crystal & system & method & remark & result \\
\hline
NH2 on clean TiC(100) & undissociated, 0.82 molecules/nm² & r2SCAN+rVV10 & this method missed its lab check & binding energy to the surface (negative if bound) -2.28 eV \\
EtSH adsorbed on α-quartz SiO2(0001) with 9.7 F per nm² & coverage 0.70 per nm², intact & HSE06-D3//r2SCAN+rVV10 & not checked against measurements & binding energy to the surface (negative if bound) -0.30 eV \\
CF2 adsorbed on bare Nb(110) & coverage 0.81 per nm², intact & vdW-DF2 & the same calculation in r2SCAN+rVV10 missed its lab check; at best metastable, as a reacted form is lower in r2SCAN+rVV10 & binding energy to the surface (negative if bound) -2.20 eV \\
MoF6_ad on the Si termination of tetragonal MoSi2(112) already bearing F adatoms at an areal density of 7.3 nm⁻² & supercell area of 1.24 nm² & RPBE//rev-vdW-DF2 & the same calculation in rev-vdW-DF2 missed its lab check on clean surfaces; the surface itself rearranges; the layer rearranges into a higher form than its reference, and a lower one may exist; may include a further rebuilding of the surface & ΔE_ads (negative for stable adsorption) -0.07 eV \\
EtOH adsorbed on 4H-SiC(000-1), with one H on each top C atom & coverage 1.02 per nm², intact & ωB97M-V//r2SCAN+rVV10 & not checked against measurements & binding energy to the surface (negative if bound) -0.31 eV \\
O3 adsorbed on hydroxylated monoclinic ZrO2(-111), with 2.3 terminal OH, 2.3 bridging OH and 2.3 H2O per nm² & coverage 0.75 per nm², intact & rev-vdW-DF2//r2SCAN+rVV10 & not checked against measurements & binding energy to the surface (negative if bound) -0.70 eV \\
Si3H8 on Ni/Si-terminated NiSi(111) at an EtCp precoverage of 1.9 per nm² & supercell area of 1.54 nm² & rev-vdW-DF2 & this method missed its lab check on clean surfaces & ΔE_ads (negative for stable adsorption) -0.63 eV \\
CH3/Al-terminated θ-CuAl2(001) with 2.2 hfac nm⁻² preadsorbed & 1.83 nm² cell, hfac: hexafluoroacetylacetonate & optB88-vdW//rev-vdW-DF2 & the same calculation in rev-vdW-DF2 missed its lab check on clean surfaces; the surface itself rearranges; the layer rearranges into a lower form than its reference; the search may have missed a lower arrangement of the layer & ΔE_ads (negative for stable adsorption) -2.29 eV \\
N2H4 on rutile TiO2(110) with a fluorinated surface of 5.2 terminal and 5.2 bridging F per nm² & undissociated, 0.87 molecules/nm² & rev-vdW-DF2//r2SCAN+rVV10 & not checked against measurements; depends on the slab's thickness; the surface is metastable, as it has a lower form & binding energy to the surface (negative if bound) -1.09 eV \\
SiH2Cl2 on Ge(100)-(2×1) where every dimer carries one SH on one atom and one H on the other, the SH always on the same side of the row & undissociated, 0.78 molecules/nm² & RPBE-D3//r2SCAN+rVV10 & not checked against measurements & binding energy to the surface (negative if bound) -0.37 eV \\
TaI5 on C2H5-covered, Al-terminated Al3Ta(110) (C2H5 coverage 5.0 nm⁻²) & supercell area of 1.4 nm² & rev-vdW-DF2 & this method missed its lab check on clean surfaces & ΔE_ads (negative for stable adsorption) -0.65 eV \\
CH3 on Cl-precovered Mo(321) (7.2 Cl/nm²) & supercell area of 1.11 nm² & rev-vdW-DF2 & this method missed its lab check on clean surfaces & ΔE_ads (negative for stable adsorption) -2.36 eV; adsorption energy difference from the bare surface (positive if weaker) 0.45 eV \\